First-principles data

crystal; symmetry; system; theory; remark; result
tetragonal TiNbPd8; P4/m, No. 83; -; MACE-MPA-0 (machine-learned potential); -; lowest q = 0 optical phonon frequency ν_opt (minus sign if imaginary) 91.44 1/cm
tetragonal CsRbWO4; I-4, No. 82; -; CHGNet 0.3.0+D3(BJ) (machine-learned potential); without LO-TO splitting; highest optical phonon frequency at Γ 855 1/cm
PtCo3Al4; P4/mmm; +0.75% uniaxial strain along [110]; PET-MAD-S 1.6 (machine-learned potential); -; "strain-induced change in total energy 0.295 meV per atom; stress along the uniaxial loading direction (positive for tension) 0.967 GPa"
tetragonal RbPbCl3; I4/mcm, No. 140; -; HISS; doubtful: it includes the strain energy of another functional's geometry; relative energy E_rel (reference: R-3c structure) 1.06 meV per atom
trigonal InGa5P2Sb4; P3m1, No. 156; +1.5% biaxial strain in the (0001) plane; DFT-r2SCAN; -; (0001) out-of-plane strain -0.563 %
trigonal Ba3P2O2S6; P-3m1, No. 164; -; DFT-HSE06; -; calculated E_g^dir 3.154 eV
Fe6PtNi2; P-3m1; -; AM05; -; "N(E) within ~0.2 eV of E_F 1.054 states/eV per atom; spin polarization P close to the Fermi level -65.06 %; highest spin magnetic moment among all atomic sites 2.636 μ_B"
monoclinic TaNbSe5; C2/m, No. 12; -; MACE-MPA-0 (machine-learned potential); -; E_form -0.4 eV per atom